Computed values

Task: estimate the GFN1-xTB (tight binding) result for C2Ge2Si3Ta (space group P3m1, No. 156).
Answer: electronic density of states near the Fermi level (within about 0.2 eV) 0.497 states/eV per atom

Q: What does PBEsol give for CdCeCuO4 (space group I4mm, No. 107) (+1.5% uniaxial strain along [110], other dimensions held)?
A: The electronic density of states near the Fermi level (within about 0.2 eV) is 0.166 states/eV per atom, the ΔE vs. the undeformed cell is 2.430 meV atom⁻¹ and the longitudinal stress in uniaxial tension (+) or compression (−) is 4.634 GPa.

Q: What does PBE+D3(BJ) give for TaNbS3Se (space group P3m1)?
A: The electronic density of states near the Fermi level (within about 0.2 eV) is 0.833 states/eV per atom.

Q: What does PBE give for NbO6Pb2Zr (space group P4/mmm, No. 123)?
A: The electronic density of states near the Fermi level (within about 0.2 eV) is 0.360 states/eV per atom.

Task: estimate the LDA result for As2CdGa2 (space group Cmmm, No. 65) (at 4 GPa) (remark: doubtful).
Answer: electronic density of states near the Fermi level (within about 0.2 eV) 0.381 states/eV per atom

Q: What does PBE give for a sheet of HfTi2Se5Te (on the lattice of HfZr2Se5Te) (remark: doubtful)?
A: The electronic density of states near the Fermi level (within about 0.2 eV) is 0.146 states/eV per atom.

Task: estimate the PBEsol result for MnZnS2 (space group P-6m2).
Answer: electronic density of states near the Fermi level (within about 0.2 eV) 0.237 states/eV per atom, mean Fermi speed 2.212 10⁵ m/s, degree of spin polarisation around EF 0.40 % and largest atomic spin magnetic moment 4.256 μ_B

Q: What does PBEsol give for Hf2Mo3N5 (space group R-3m)?
A: The electronic density of states near the Fermi level (within about 0.2 eV) is 0.557 states/eV per atom.

Task: estimate the PBE result for AuCu2In2Ni (space group P3m1, No. 156).
Answer: electronic density of states near the Fermi level (within about 0.2 eV) 0.292 states/eV per atom

Q: What does PBE+D4 give for NaTl (space group Fd-3m)?
A: The electronic density of states near the Fermi level (within about 0.2 eV) is 0.390 states/eV per atom and the mean Fermi speed is 6.890 10⁵ m/s.

Task: estimate the PBEsol result for MnPtPdNi (space group Pmmm) (+5.4% shear strain between [001] and [100]).
Answer: electronic density of states near the Fermi level (within about 0.2 eV) 0.966 states/eV per atom, mean Fermi speed 3.132 10⁵ m/s, degree of spin polarisation around EF 8.00 %, largest atomic spin magnetic moment 3.484 μ_B, ΔE vs. the undeformed cell 14.61 meV atom⁻¹ and σ_shear 6.570 GPa

Task: estimate the rev-vdW-DF2 result for F6K2TlW (space group Fm-3m, No. 225).
Answer: electronic density of states near the Fermi level (within about 0.2 eV) 1.548 states/eV per atom